Within r²SCAN, Al diffusion along the coincidence interface of Cu(111) with Ti(0001) (matched at 4:3 surface cells, rotated by 30°, Ti strained by -0.6% and -0.6%) (remark: this method missed its lab check; an idealized interface; may depend on the cell's width) is found to have an activation energy in the easiest direction minus the bulk value of -0.35 eV and a ΔQ + E_seg for the direction of lowest activation energy, with ΔQ = Qgb − Q_bulk of -0.37 eV.
Within RPBE, Re diffusion along the Σ11 (113)[1-10] symmetric tilt grain boundary in fcc Rh (remark: the same calculation in r2SCAN missed its lab check; not relaxed in its magnetic state) is found to have an activation energy in the easiest direction minus the bulk value of -1.56 eV and a ΔQ + E_seg for the direction of lowest activation energy, with ΔQ = Qgb − Q_bulk of -1.57 eV.
Within GGA-PBEsol, Cl diffusion along the Σ13 (320)[001] symmetric tilt grain boundary in fcc Cu (remark: the same calculation in r2SCAN missed its lab check; may depend on the cell's width) is found to have an activation energy in the easiest direction minus the bulk value of -0.42 eV and a ΔQ + E_seg for the direction of lowest activation energy, with ΔQ = Qgb − Q_bulk of -1.53 eV.